(1 0 -1)-oriented Cs$_{5}$RbIn$_{2}$Bi$_{2}$As$_{2}$ surface [C2/m]
functional: r2SCAN+rVV10
surface energy γ: 0.27 J m-2

(0 1 0)-oriented Zn$_{5}$Ga$_{12}$O$_{2}$N$_{14}$ surface [Pnnm]
functional: DFT-r2SCAN
remark: may be polar
surface energy γ: 1.14 J m-2

(3 1 0)-oriented PbSn$_{2}$O$_{6}$ surface [Pbcn]
functional: DFT-r2SCAN
surface energy γ: 1.29 J m-2

MgCd3Se4 [P-43m], (331) surface
functional: r2SCAN+rVV10
surface energy γ: 0.64 J m-2

(10-12)-oriented Zr$_{5}$Al$_{4}$ surface [P6$_{3}$/mcm]
functional: DFT-r2SCAN
remark: perhaps lowered by a distortion
surface energy γ: 1.83 J m-2

(10-10)-oriented Li$_{5}$Cu$_{2}$Si$_{2}$ surface [P-3m1]
functional: DFT-r2SCAN
surface energy γ: 0.60 J m-2

(1 1 2)-oriented BaPb$_{4}$Se$_{5}$ surface [I4/m]
functional: r2SCAN+rVV10
surface energy γ: 0.43 J m-2

(3 0 1)-oriented Li$_{2}$Ge$_{3}$B$_{12}$ surface [P4$_{2}$/mmc]
functional: DFT-r2SCAN
surface energy γ: 1.49 J m-2

(10-10)-oriented 4H-SiC surface
functional: DFT-r2SCAN
surface energy γ: 3.17 J m-2
observed: SiC (hexagonal, P63mc): mean surface energy 3 J/m²

(1 1 -1)-oriented CuTaO$_{3}$ surface [C2/m]
functional: r2SCAN+U
surface energy γ: 0.79 J m-2

(0 1 0)-oriented PtGeSe surface [Pca2$_{1}$]
functional: DFT-r2SCAN
surface energy γ: 0.65 J m-2

PdO2 [Pnma], (100) surface
functional: r2SCAN+rVV10
surface energy γ: 1.09 J m-2

Ge5Te6 [Cc], (010) surface
functional: DFT-r2SCAN
surface energy γ: 0.20 J m-2

(11-20)-oriented LaY$_{3}$Rh$_{3}$PtSbTe$_{3}$ surface [R3m]
functional: r2SCAN+rVV10
surface energy γ: 1.34 J m-2

(3 1 1)-oriented Ni$_{5}$Si$_{3}$ surface [C2/c], NSP calculation
functional: DFT-r2SCAN
surface energy γ: 2.06 J m-2

(1 1 0)-oriented SrWO$_{4}$ surface [I4$_{1}$/amd]
functional: r2SCAN+rVV10
surface energy γ: 0.66 J m-2

(0 0 1)-oriented In$_{3}$AsTe$_{3}$ surface [Cm]
functional: r2SCAN+rVV10
remark: may be polar
surface energy γ: 0.50 J m-2

(10-13)-oriented ZrCuPS surface [P3m1]
functional: DFT-r2SCAN
remark: may be polar
surface energy γ: 0.69 J m-2

(1 0 0)-oriented Hg$_{3}$Se$_{2}$S surface [C2]
functional: r2SCAN+rVV10
surface energy γ: 0.32 J m-2

(1 0 0)-oriented Ag$_{2}$HgBr$_{4}$ surface [Cmmm]
functional: r2SCAN+rVV10
surface energy γ: 0.26 J m-2

(01-15)-oriented Ti$_{5}$Ga$_{2}$C$_{3}$ surface [R-3m]
functional: DFT-r2SCAN
surface energy γ: 2.20 J m-2

Cu2ZnGeTeS3 [Cm], (001) surface
functional: DFT-r2SCAN
remark: may be polar
surface energy γ: 0.86 J m-2

(0001)-oriented Ti$_{2}$Be$_{2}$C$_{3}$ surface [P6$_{3}$/mmc]
functional: DFT-r2SCAN
surface energy γ: 1.86 J m-2

Cs4Te3S3 [P1], (-111) surface
functional: r2SCAN+rVV10
surface energy γ: 0.26 J m-2

(01-13)-oriented WMo$_{3}$As$_{8}$Te$_{8}$ surface [P3m1]
functional: r2SCAN+rVV10
remark: may be polar
surface energy γ: 0.58 J m-2

Al2GeTe [I-42d], (102) surface
functional: r2SCAN+rVV10
surface energy γ: 0.83 J m-2

(0 0 1)-oriented Li$_{3}$NiIr$_{5}$Zn surface [Cm], NSP calculation
functional: DFT-PBEsol
surface energy γ: 1.79 J m-2

(0 0 1)-oriented Li$_{2}$B$_{4}$O$_{7}$ surface [I4$_{1}$cd]
functional: DFT-r2SCAN
surface energy γ: 1.17 J m-2

(10-11)-oriented TiSe surface [P-6m2]
functional: r2SCAN+D4
surface energy γ: 1.41 J m-2

(0 0 1)-oriented BeO surface [Pnma]
functional: r2SCAN+rVV10
surface energy γ: 1.30 J m-2

(01-15)-oriented Ag$_{2}$MgGeTe$_{4}$ surface [R-3m]
functional: r2SCAN+rVV10
remark: perhaps lowered by a distortion
surface energy γ: 0.43 J m-2

Na2Sn2S3 [I213], (321) surface
functional: r2SCAN+rVV10
surface energy γ: 0.43 J m-2